Formula & Symmetry & Case & Theory & Remark & Result \\
\hline
NTa & I4₁md & ε_biax = +2% in the (001) plane, all other strains zero & SevenNet-0+D3(BJ) (machine-learned potential) & - & E_strained − E_unstrained 22.26 meV per atom; mean biaxial stress (tension positive) 15.76 GPa \\
Au₇Cu & C2/m & - & PBE+D3 & doubtful: the k-mesh, or the interpolation on it, may be too coarse & DOS within ~0.2 eV of EF 0.260 states/eV per atom \\